Q: What does r²SCAN give for Eu2Rh2Al8SiGe3 in I4mm (remark: doubtful: it includes the strain energy of another functional's geometry)?
A: The formation energy referenced to the P4/mmm phases of EuRhAl₄Si₂ and EuRhAl₄Ge₂ is 0.798 meV atom⁻¹.